Calculated properties

## Li3Bi (Immm)
r²SCAN results
harmonic average of the effective mass of holes over crystal directions: 0.239 m₀